According to DFT-r2SCAN, tetragonal ThCuSe (space group P4/nmm) (remark: the magnetic order is undecided) has a magnetic moment per atom of 0.15 Bohr magnetons per atom.
According to DFT-r2SCAN, hexagonal Zr5Tm (space group P-62m) (remark: 4f moments left out) has a magnetic moment per atom of 0.00 Bohr magnetons per atom.
At the DFT-r2SCAN level, YPd2Si2 (space group I4/mmm) shows a magnetic moment per atom of 0.00 Bohr magnetons per atom.
According to DFT-HSE06, orthorhombic ZnHoCsSe3 (space group Cmcm) (remark: 4f moments left out) has a magnetic moment per atom of 0.00 Bohr magnetons per atom.
According to DFT-r2SCAN, Nb5S8 (space group P63/mmc) has a magnetic moment per atom of 0.11 Bohr magnetons per atom.
According to r2SCAN+rVV10, orthorhombic NdTe3 (space group Cmcm) (remark: 4f moments left out) has a magnetic moment per atom of 0.00 Bohr magnetons per atom.
According to DFT-r2SCAN, cubic BiNiMn (space group F-43m) has a magnetic moment per atom of 1.39 Bohr magnetons per atom.
According to r2SCAN+rVV10, cubic LiSbF6 (space group Fm-3m) has a magnetic moment per atom of 0.00 Bohr magnetons per atom.